Calculations on the reaction O-SbCl2* + H2S → O-SbCl(SH)* + HCl (co-reactant's ligand exchange; following O-H* + SbCl3 → O-SbCl2* + HCl; the grafted Sb is bonded to one O of the surface) on low-cristobalite SiO₂(101) with 4.9 single silanol groups per square nanometre (1.63 nm² cell) with transition-state theory on ωB97M-V//r2SCAN+rVV10 (remark: r2SCAN+rVV10 missed its lab check on barriers; a higher saddle may lie on the way) yield a common logarithm of the rate constant in s⁻¹ for the adsorbed reactant to cross the barrier at 300 °C of 3.3 and a common logarithm of the rate constant in s⁻¹ for the adsorbed reactant to cross the barrier at 400 °C of 4.4.